| compound | space group | method | result |
|---|---|---|---|
| Hf6OsBi2 | P-62m | r²SCAN | ρ_calc 14.13 g cm⁻³; energy relative to competing phases 9 meV/atom; E_coh 5.95 eV/atom; N(EF) 0.58 per eV per atom |
| Y2GeAs | Cmcm | r²SCAN | ρ_calc 5.65 g cm⁻³; energy relative to competing phases 18 meV/atom; E_coh 5.13 eV/atom; N(EF) 0.32 per eV per atom |
| Y6Rh2C | P21/c | r²SCAN | ρ_calc 5.70 g cm⁻³; energy relative to competing phases 23 meV/atom; E_coh 5.36 eV/atom; N(EF) 0.65 per eV per atom |
| Sc2Zr3N4 | C2/m | r2SCAN+rVV10 | ρ_calc 5.91 g cm⁻³; energy relative to competing phases 58 meV/atom; E_coh 6.96 eV/atom; N(EF) 0.36 per eV per atom |
| Sr3Sc2O6 | I4/mmm | r2SCAN+rVV10 | ρ_calc 4.56 g cm⁻³; energy relative to competing phases 43 meV/atom; E_coh 6.26 eV/atom |
| Ga2SiSe | I-42d | r²SCAN | ρ_calc 4.42 g cm⁻³; energy relative to competing phases 37 meV/atom; E_coh 3.53 eV/atom |
| TiTaSe4 | P2/m | r2SCAN+rVV10 | ρ_calc 6.80 g cm⁻³; energy relative to competing phases 2 meV/atom; E_coh 5.10 eV/atom; N(EF) 0.38 per eV per atom |
| ordered Sn0.5Ge0.5S | Pmc21 | r²SCAN | ρ_calc 4.49 g cm⁻³; energy relative to competing phases 35 meV/atom; E_coh 3.61 eV/atom |